First-principles data

At the r2SCAN with spin–orbit coupling level, electron carriers in orthorhombic Cs₂SnAs₂ (space group Ibam, no. 72) shows a peak thermoelectric power factor per relaxation time at 300 K of 27 ×10¹⁰ W/(m K² s), a peak thermoelectric power factor per relaxation time at 600 K of 47 ×10¹⁰ W/(m K² s) and a peak thermoelectric power factor per relaxation time at 900 K of 57 ×10¹⁰ W/(m K² s).

According to r2SCAN+U, tetragonal Mg₂MoO₄ (space group P4₁22, no. 91) has an average volume per atom of 11 A^3/atom.

According to DFT (r2SCAN), orthorhombic Sr₂Zn₃O₅ (space group Immm, no. 71) (remark: has imaginary modes) has a high-frequency dielectric constant ε_∞ of 4.29, a refractive index n of 2.07, a birefringence Δn of 0.106, a normal-incidence reflectivity from ε_∞ of 0.122, an electronic polarizability α_e of 16.1 Å³ per formula unit and a highest polar longitudinal optical phonon frequency of 648 cm-1.

According to r2SCAN+rVV10, rhombohedral Pb₂O₃ (dilead trioxide) (space group R-3, no. 148) (at 600 kelvin) has a frequency below which phonons contribute 50% of κ_L in 100 nm grains of 41 cm-1 and a frequency below which phonons contribute 90% of κ_L in 100 nm grains of 215 cm-1.